crystal	space group	case	theory	remark	computed band gap [eV]
Sn2GeS3Se3	P3m1	-	DD-r2SCANH	-	1.03
YGaCO	R-3m	keeping the YAlCO lattice	HSE06 hybrid DFT	-	1.61
ZnGeO3	R-3	keeping the ZnSnO3 lattice	QSGW	-	4.08
Ba2PdO4	Cmmm	-	HSE12s	-	2.00
ScRu2Ga	Fm-3m	on the lattice of ScCu2Ga	HISS	-	0.00
ordered Sc0.75Al0.25N	Cmmm	-	SCAN0	-	2.29
CsK3Au2BiSb	Pm	-	DFT (PBEsol)	-	0.83
Pd3Nb2O8	P-1	keeping the Cu3Nb2O8 lattice	HSE06 hybrid DFT	doubtful	1.52
CoAg3C6As6	P-31m	-	DD-RSH-CAM	-	1.76
BaRh2Cd	R-3m	-	HSE06 hybrid DFT	-	0.00
ordered Cd0.8Zn0.2Se0.2Te0.8	R3m	-	r2SCAN+rVV10	-	0.87
Cd4SSeTe2	Cm	-	DFT-LDA	-	0.00